According to r²SCAN+rVV10, S-substituted amorphous Al₂O₃ (7.2 O/nm² replaced, initially bare surface) (1.11 nm² cell) (remark: a rebuilt layer, which a real surface needn't reach; one patch of a glass that a learned potential made) has a highest occupied state of the slab's upper half relative to the vacuum level of -6.88 eV and a lowest unoccupied eigenvalue of the upper half of the slab, aligned to the vacuum level of -3.81 eV.
At the r²SCAN+rVV10 level, initially clean rutile SnO₂(110) with 0.8 O atoms per nm² each replaced by 2 Br atoms (1.29 nm² cell) (remark: sensitive to the slab's thickness) shows a highest occupied state of the slab's upper half relative to the vacuum level of -7.32 eV and a lowest unoccupied eigenvalue of the upper half of the slab, aligned to the vacuum level of -6.43 eV.
According to r²SCAN+rVV10, OH-terminated a-Ta₂O₅ with 4.7 HCl/nm² adsorbed (rearranged structure) (1.27 nm² cell) (remark: a rebuilt layer, which a real surface needn't reach; one patch of a glass that a learned potential made; the starting surface has a lower form) has a highest occupied state of the slab's upper half relative to the vacuum level of -7.61 eV and a lowest unoccupied eigenvalue of the upper half of the slab, aligned to the vacuum level of -4.69 eV.
According to HSE06//r²SCAN+rVV10, the α-quartz SiO₂(0001) surface bearing 9.7 F/nm², after uptake of 5.6 HF/nm² (1.44 nm² cell) (remark: a rebuilt layer, which a real surface needn't reach) has a highest occupied state of the slab's upper half relative to the vacuum level of -10.33 eV and a lowest unoccupied eigenvalue of the upper half of the slab, aligned to the vacuum level of -2.17 eV.
According to HSE06//r²SCAN+rVV10, initially clean GaAs(110) with 6.7 adsorbed HCl molecules per nm² (1.35 nm² cell) (remark: a rebuilt layer, which a real surface needn't reach; r2SCAN+rVV10 missed its lab check on level shifts) has a highest occupied state of the slab's upper half relative to the vacuum level of -4.98 eV and a lowest unoccupied eigenvalue of the upper half of the slab, aligned to the vacuum level of -2.91 eV.
According to r²SCAN+rVV10, hydroxylated monoclinic ZrO₂(001), with 7.5 bridging OH per nm², after replacing 3.7 OH per nm² by Cl (1.07 nm² cell) has a highest occupied state of the slab's upper half relative to the vacuum level of -7.55 eV and a lowest unoccupied eigenvalue of the upper half of the slab, aligned to the vacuum level of -3.56 eV.
At the r²SCAN+rVV10 level, the (101̄0) face of beta-Si₃N₄, initially pristine, after hydrogen adsorption to a coverage of 13.6 atoms per nm² (1.32 nm² cell) (remark: a rebuilt layer, which a real surface needn't reach) shows a highest occupied state of the slab's upper half relative to the vacuum level of -5.25 eV and a lowest unoccupied eigenvalue of the upper half of the slab, aligned to the vacuum level of -0.51 eV.
At the r²SCAN+rVV10 level, a rearranged form of fluorinated β-Ga2O3(010), with terminal F and bridging F (1.37 nm² cell) shows a highest occupied state of the slab's upper half relative to the vacuum level of -9.01 eV and a lowest unoccupied eigenvalue of the upper half of the slab, aligned to the vacuum level of -5.66 eV.